Crystal & Space group & System & Theory & Remark & Formation energy at the VBM for charge state +2 [eV] & Formation energy at the VBM for charge state +1 [eV] & Formation energy at the VBM for charge state 0 [eV] & Formation energy at the VBM for charge state -1 [eV] & E$_{form}$ (E$_{F}$ at midgap) [eV] \\
\hline
cubic BAs & F$\bar{4}$3m & B-site Mo, in the growth that favours it most, with chemical potentials relative to the elements of -0.86 eV for Mo and -0.24 eV for B & r2SCAN with HSE06 band edges & not checked against measurements & 5.21 & 4.41 & 5.08 & 6.37 & 5.08 \\